First-principles data

[r2SCAN] GaCoAsO (space group P4/nmm): EFG Vzz (Co) = 0.67 ×10²¹ V/m², EFG asymmetry (Co) = 0.00, magnitude of the Co quadrupole coupling constant = 6.82 MHz, highest-frequency Co NQR line = 1.46 MHz, EFG Vzz (Ga) = 1.77 ×10²¹ V/m², EFG asymmetry (Ga) = 0.00
[r2SCAN+rVV10] NpAcN2I (space group P21/m): EFG Vzz (Ac) = 22.2 ×10²¹ V/m², EFG asymmetry (Ac) = 0.33, EFG Vzz (I) = -7.13 ×10²¹ V/m², EFG asymmetry (I) = 0.76, magnitude of the I quadrupole coupling constant = 119 MHz, highest-frequency I NQR line = 32.6 MHz
[r2SCAN] AlNi2 (space group Pnma): EFG Vzz (Al) = 1.05 ×10²¹ V/m², EFG asymmetry (Al) = 0.22, magnitude of the Al quadrupole coupling constant = 3.73 MHz, highest-frequency Al NQR line = 1.11 MHz
[r2SCAN] SnIn6Sr (space group Cmmm): EFG Vzz (Sr) = 1.87 ×10²¹ V/m², EFG asymmetry (Sr) = 0.29, magnitude of the Sr quadrupole coupling constant = 13.8 MHz, highest-frequency Sr NQR line = 2.28 MHz, EFG Vzz (Sn) = -10.9 ×10²¹ V/m², EFG asymmetry (Sn) = 0.48
[r2SCAN+rVV10] K3Ac3ZrS8 (space group R-3m): EFG Vzz (Zr) = 1.18 ×10²¹ V/m², EFG asymmetry (Zr) = 0.00, magnitude of the Zr quadrupole coupling constant = 5.03 MHz, highest-frequency Zr NQR line = 1.51 MHz
[r2SCAN+rVV10] UY2Rb2Te6 (space group C2/m): EFG Vzz (Rb) = -3.10 ×10²¹ V/m², EFG asymmetry (Rb) = 0.03, magnitude of the Rb quadrupole coupling constant = 10.0 MHz, highest-frequency Rb NQR line = 5.00 MHz, EFG Vzz (Y) = 0.12 ×10²¹ V/m², EFG asymmetry (Y) = 0.36
[r2SCAN] Co2Ti2Zr (space group Cmc21): EFG Vzz (Zr) = 4.78 ×10²¹ V/m², EFG asymmetry (Zr) = 0.43, magnitude of the Zr quadrupole coupling constant = 20.3 MHz, highest-frequency Zr NQR line = 5.90 MHz
[r2SCAN+rVV10] NaAcSn2Br8 (space group P2/m): EFG Vzz (Na) = 0.43 ×10²¹ V/m², EFG asymmetry (Na) = 0.02, magnitude of the Na quadrupole coupling constant = 1.08 MHz, highest-frequency Na NQR line = 0.538 MHz, EFG Vzz (Ac) = 8.46 ×10²¹ V/m², EFG asymmetry (Ac) = 0.78
[r2SCAN] SnTiFe2 (space group P4/mmm): EFG Vzz (Fe) = -3.79 ×10²¹ V/m², EFG asymmetry (Fe) = 0.36, EFG Vzz (Ti) = -2.15 ×10²¹ V/m², EFG asymmetry (Ti) = 0.00, magnitude of the Ti quadrupole coupling constant = 12.8 MHz, highest-frequency Ti NQR line = 2.75 MHz
[r2SCAN+U] molybdenum trifluoride (MoF3) (space group R-3c): EFG Vzz (Mo) = -1.11 ×10²¹ V/m², EFG asymmetry (Mo) = 0.00, magnitude of the Mo quadrupole coupling constant = 0.589 MHz, highest-frequency Mo NQR line = 0.177 MHz, EFG Vzz (F) = 11.3 ×10²¹ V/m², EFG asymmetry (F) = 0.28
[r2SCAN] Al9PdCa (space group P63/mmc): EFG Vzz (Ca) = -0.91 ×10²¹ V/m², EFG asymmetry (Ca) = 0.00, magnitude of the Ca quadrupole coupling constant = 0.895 MHz, highest-frequency Ca NQR line = 0.192 MHz, EFG Vzz (Pd) = -1.79 ×10²¹ V/m², EFG asymmetry (Pd) = 0.00
[r2SCAN+rVV10] GaYBr (space group P-3m1): EFG Vzz (Y) = 1.98 ×10²¹ V/m², EFG asymmetry (Y) = 0.00, EFG Vzz (Ga) = -1.43 ×10²¹ V/m², EFG asymmetry (Ga) = 0.00, magnitude of the Ga quadrupole coupling constant = 5.91 MHz, highest-frequency Ga NQR line = 2.96 MHz
[r2SCAN] In2CoY6 (space group Imm2): EFG Vzz (In) = 14.2 ×10²¹ V/m², EFG asymmetry (In) = 0.04, magnitude of the In quadrupole coupling constant = 265 MHz, highest-frequency In NQR line = 44.2 MHz
[r2SCAN+U] CoTa3P6O24 (space group P1): EFG Vzz (Co) = 21.6 ×10²¹ V/m², EFG asymmetry (Co) = 0.15, magnitude of the Co quadrupole coupling constant = 219 MHz, highest-frequency Co NQR line = 46.8 MHz
[r2SCAN] CoMnYB2 (space group I-4m2): EFG Vzz (Co) = 2.27 ×10²¹ V/m², EFG asymmetry (Co) = 0.00, magnitude of the Co quadrupole coupling constant = 23.0 MHz, highest-frequency Co NQR line = 4.93 MHz, EFG Vzz (B) = 1.09 ×10²¹ V/m², EFG asymmetry (B) = 0.38
[r2SCAN] IrFe3Ti2 (space group P63/mmc): EFG Vzz (Ti) = 0.45 ×10²¹ V/m², EFG asymmetry (Ti) = 0.00, magnitude of the Ti quadrupole coupling constant = 2.70 MHz, highest-frequency Ti NQR line = 0.579 MHz, EFG Vzz (Fe) = -5.14 ×10²¹ V/m², EFG asymmetry (Fe) = 0.85